DFT results

Compound & Space group & Case & Functional & Remark & Result \\
\hline
TiW3N4 & Imm2 & (100) surface plane, 4.3 Å thick film & HSE12s & - & near-Fermi-level density of states (DOS, window half-width ≈ 0.2 eV) 0.620 states/eV per atom \\
Hf6AgSb2 & P-62m & (10-10) surface plane, 13.3 Å thick film & r²SCAN & - & near-Fermi-level density of states (DOS, window half-width ≈ 0.2 eV) 0.839 states/eV per atom \\
Ti2Ta2C3 & C2/m & (001) surface, 5.2 Å film & r²SCAN & - & near-Fermi-level density of states (DOS, window half-width ≈ 0.2 eV) 0.668 states/eV per atom \\
HfRhNiSn & F-43m & (110) surface plane, 4.5 Å thick film & GGA-PBEsol & - & near-Fermi-level density of states (DOS, window half-width ≈ 0.2 eV) 0.938 states/eV per atom \\
Mg2In3 & R-3m & - & HSE & - & near-Fermi-level density of states (DOS, window half-width ≈ 0.2 eV) 0.343 states/eV per atom \\
ZrTa2Al4 & I4/mmm & (101) surface plane, 8.4 Å thick film & r²SCAN & - & near-Fermi-level density of states (DOS, window half-width ≈ 0.2 eV) 0.641 states/eV per atom \\
MgSc2O & R3m & - & r2SCAN+D3(BJ) & - & near-Fermi-level density of states (DOS, window half-width ≈ 0.2 eV) 0.759 states/eV per atom; Fermi-surface average of vF 2.814 10⁵ m/s \\
CaZnPb & - & (10-10) film, about 12 Å thick, with In for the outermost Zn & r²SCAN & - & near-Fermi-level density of states (DOS, window half-width ≈ 0.2 eV) 0.480 states/eV per atom \\
Ti4Ru5Al & P4/mmm & - & GGA-PBEsol & - & near-Fermi-level density of states (DOS, window half-width ≈ 0.2 eV) 0.278 states/eV per atom \\
Ti4Al3 & P6_3/m & (0001) surface plane, 11.2 Å thick film & GGA-PBEsol & - & near-Fermi-level density of states (DOS, window half-width ≈ 0.2 eV) 1.017 states/eV per atom \\
Ru2Ir & P-3m1 & (10-10) surface plane, 4.7 Å thick film & GGA-PBEsol & doubtful & near-Fermi-level density of states (DOS, window half-width ≈ 0.2 eV) 1.334 states/eV per atom \\
Ni2AgSn4 & R-3m & (0001) surface plane, 8.8 Å thick film & BEEF-vdW & - & near-Fermi-level density of states (DOS, window half-width ≈ 0.2 eV) 0.739 states/eV per atom \\
RuPtZnAl & F-43m & (110) surface plane, 4.2 Å thick film & r2SCAN+SOC & - & near-Fermi-level density of states (DOS, window half-width ≈ 0.2 eV) 0.897 states/eV per atom \\
PtCu3 & P6_3/mmc & (0001) surface plane, 4.2 Å thick film & r²SCAN & doubtful & near-Fermi-level density of states (DOS, window half-width ≈ 0.2 eV) 0.430 states/eV per atom \\
Ta6NbCo6 & R-3m & (10-11) surface, 4.2 Å film & HSEsol & - & near-Fermi-level density of states (DOS, window half-width ≈ 0.2 eV) 0.522 states/eV per atom; spin polarization near the Fermi level -14.64 %; largest local spin magnetic moment μ_spin 1.661 μ_B \\
CaAl4 & I4/mmm & (100) surface, 4.3 Å film & PBEsol+D3 & doubtful & near-Fermi-level density of states (DOS, window half-width ≈ 0.2 eV) 0.564 states/eV per atom \\